Calculated properties

BEEF-vdW on rev-vdW-DF2 geometries run on bare anatase TiO2(101) slab, ordered monolayer of the phosphonic acid C11H26NO3P (R-PO(OH)2 → RPO3H* + H*, R = 11-aminoundecyl, H* on a surface anion), 2-molecule cell, 3.45 molecules/nm² (remark: this kind of calculation missed its lab check; such changes were mostly too negative) finished: coating-induced work function change Δφ from the vacuum level shift under flat-band conditions = -1.17 eV
r2SCAN+rVV10 on rev-vdW-DF2 geometries run on pristine Ir(111), ordered monolayer of the phosphonic acid C12H27O3P (R-PO(OH)2 → RPO3* + H2, R = dodecyl), 1-molecule cell, 3.93 molecules/nm² (remark: this kind of calculation missed its lab check; such changes were mostly too negative) finished: coating-induced work function change = -1.61 eV
r2SCAN+rVV10 on rev-vdW-DF2 geometries run on clean (-111) surface of monoclinic ZrO2, ordered monolayer of the alcohol C8H18O (R-OH → RO* + H*, R = octyl, H* on a surface anion), 1-molecule cell, 2.25 molecules/nm² (remark: this kind of calculation missed its lab check; such changes were mostly too negative) finished: coating-induced work function change Δφ from the vacuum level shift under flat-band conditions = -1.02 eV
r2SCAN+rVV10 on rev-vdW-DF2 geometries run on pristine Ta(110), ordered monolayer of the thiol C18H38S (R-SH → RS* + ½ H2, R = octadecyl), 2-molecule cell, 5.21 molecules/nm² (remark: this kind of calculation missed its lab check; such changes were mostly too negative) finished: coating-induced work function change = -2.78 eV